Formula, Space group, Functional, Remark, Formation energy [eV/atom]
Zn6InGa8, R-3, r²SCAN, doubtful: it includes the strain energy of another functional's geometry, 0.09